* rutile GeO2 (P42/mnm), +3% biaxial strain in the (001) plane, other dimensions held: rigid-ion Morse (force field) strain energy 28.56 meV/atom, average in-plane stress (tensile positive) 14.58 GPa
* B3 AlP, uniaxial strain ε = +2% along [111]: RPBE strain energy 3.838 meV/atom, σ (uniaxial, tension positive) 2.913 GPa
* GeC (R-3m), +2% uniaxial strain along [1-100]: PET-MAD-S 1.6 (machine-learned potential) strain energy 5.126 meV/atom, σ (uniaxial, tension positive) 6.517 GPa
* α-quartz SiO2 (P3_121), (0001) in-plane biaxial strain of -1.5%: DFT (PBEsol) strain energy 1.974 meV/atom, average in-plane stress (tensile positive) -1.242 GPa
* galena (PbS), (001) in-plane biaxial strain of -1.5%: DFT (PBEsol) strain energy 6.339 meV/atom, average in-plane stress (tensile positive) -2.676 GPa
* tetragonal BaS3 (P-42_1m), -3% (110) biaxial strain, out-of-plane dimension fixed: PET-OMat-S (machine-learned potential) strain energy 14.11 meV/atom, average in-plane stress (tensile positive) -3.137 GPa
* hexagonal LaAuGe (P6_3mc), (0001) in-plane biaxial strain of +0.75%: DFT (PBEsol) strain energy 1.150 meV/atom, average in-plane stress (tensile positive) 1.169 GPa
* rhombohedral TiSiC2 (R3m), +2% axial strain along [1-100] at fixed cross-section: DFT (PBEsol) strain energy 4.742 meV/atom, σ (uniaxial, tension positive) 6.732 GPa
* zinc-blende InP (F-43m), uniaxial strain ε = -1% along [111]: DFT-LDA strain energy 0.864 meV/atom, σ (uniaxial, tension positive) -1.102 GPa
* magnesite (MgCO3), (10-10) in-plane biaxial strain of +1.6%: DFT (PBEsol) strain energy 2.723 meV/atom, average in-plane stress (tensile positive) 3.277 GPa
* MgAl2O4 spinel, (001) in-plane biaxial strain of -3%: rigid-ion Morse (force field) strain energy 11.95 meV/atom, average in-plane stress (tensile positive) -7.109 GPa
* tetragonal GaBP2 (P-4m2), (001) in-plane biaxial strain of -1%: rSCAN strain energy 2.387 meV/atom, average in-plane stress (tensile positive) -2.401 GPa
* phi-AgIn2 (I4/mcm), +1% biaxial strain in the (001) plane: AM05 (remark: doubtful) strain energy 1.610 meV/atom
* Ge3Si (P-4m2), +1.5% biaxial strain in the (001) plane: r2SCAN meta-GGA strain energy 4.565 meV/atom, average in-plane stress (tensile positive) 2.259 GPa
* InGaP2 (P3m1), +3.6% uniaxial strain along [0001]: PET-OMAD-S (machine-learned potential) strain energy 12.16 meV/atom, σ (uniaxial, tension positive) 4.702 GPa
* rock-salt CaSe (Fm-3m), +2% uniaxial strain along [001]: DFT (PBE) strain energy 3.013 meV/atom, σ (uniaxial, tension positive) 1.770 GPa
* half-Heusler HfPtGe, (110) in-plane biaxial strain of +2%: MACE-MPA-0 (machine-learned potential) strain energy 11.28 meV/atom, average in-plane stress (tensile positive) 4.460 GPa
* MgZnO2 (P3m1), +4.5% uniaxial strain along [0001], other dimensions held: PET-OMAD-S (machine-learned potential) strain energy 13.18 meV/atom, σ (uniaxial, tension positive) 7.863 GPa
* Cu3Au-type HfRh3, (001) in-plane biaxial strain of -1.2%: MACE-MPA-0 (machine-learned potential) strain energy 3.814 meV/atom, average in-plane stress (tensile positive) -3.373 GPa
* zinc-blende SiGe (F-43m), -0.5% biaxial strain in the (001) plane: PET-OMat-S (machine-learned potential) strain energy 0.565 meV/atom, average in-plane stress (tensile positive) -0.768 GPa
* GaAl2NP2 (P3m1), -0.75% biaxial strain in the (0001) plane: r2SCAN meta-GGA strain energy 1.405 meV/atom, average in-plane stress (tensile positive) -1.728 GPa
* Sn2GeSi (P-4m2), +1% uniaxial strain along [001]: r2SCAN meta-GGA strain energy 0.580 meV/atom, σ (uniaxial, tension positive) 0.748 GPa
* tetragonal PtS, (001) in-plane biaxial strain of -1.5%: r2SCAN meta-GGA strain energy 4.637 meV/atom, average in-plane stress (tensile positive) -2.621 GPa
* tetragonal In2AlN3 (I-4m2), +3.6% axial strain along [001] at fixed cross-section: DFT (PBEsol) strain energy 10.67 meV/atom, σ (uniaxial, tension positive) 7.119 GPa